We ran transition-state theory on rev-vdW-DF2//r²SCAN+rVV10 on the reaction Ge-H* + Ru(tmm)(CO)3 → Ge-Ru(CO)3(tmm·H)* (Ru(tmm)(CO)3 = tricarbonyl(trimethylenemethane)ruthenium) on Si0.5Ge0.5(100)-(2×1), with one H on each dimer atom (1.22 nm² cell, gas at 10 Pa) (remark: this method missed its lab check on sticking probabilities; a higher saddle may lie on the way; an unconfirmed saddle; from a constrained structure, not a true saddle; one random arrangement of the alloy) and found that its log10(net TOF / s⁻¹) at 150 °C, without competing reactions is -11.9, its log10(net TOF / s⁻¹) at 250 °C, without competing reactions is -9.6, its log10(net TOF / s⁻¹) at 350 °C, without competing reactions is -8.0 and its log10(net TOF / s⁻¹) at 450 °C, without competing reactions is -8.0. When the reaction MoOF3* + H2 → MoHOF2* + HF on Cu2O(100) with 5.6 μ-OH per square nanometre (modelling native copper oxide) carrying the O-MoOF3* from O-H* + MoOF4 → O-MoOF3* + HF (1.43 nm² cell, gas at 10 Pa) is calculated with transition-state theory on r²SCAN+rVV10 (remark: not checked against measurements; the precursor's own reaction is doubtful), the log10(net TOF / s⁻¹) at 150 °C, without competing reactions is -11.8, the log10(net TOF / s⁻¹) at 250 °C, without competing reactions is -8.5, the log10(net TOF / s⁻¹) at 350 °C, without competing reactions is -6.4 and the log10(net TOF / s⁻¹) at 450 °C, without competing reactions is -5.0.